orthorhombic As2 Ge1 Mg1 in Pna21 by HSE06 -> atomic volume 24.8 Å³/atom
NaGeVO5 in P21/c by r2SCAN+rVV10 -> atomic volume 11.7 Å³/atom